| formula | space group | system | functional | remark | E_vac − E_F [eV] |
|---|---|---|---|---|---|
| TiRuGe (titanium ruthenium germanide) | - | slab model of the (001) surface, about 12 Å thick (on the ordered crystal's own axes) | DFT (PBEsol) | - | 3.92 |
| Ba₃Al₂Si₂ (barium aluminum silicide) | #71 | (010) facet, 12.5 Å film | DFT (PBE) | - | 1.80 |
| ZrSe₃ (zirconium selenide) | - | point defect Cl_Se (4-fold site) in a sheet, 1 in 24 | DFT (PBE) | doubtful | 5.13 |
| CdI2-type PtSe₂ | - | free-standing 2D crystal, 3 layers | DFT-LDA | doubtful | 4.97 |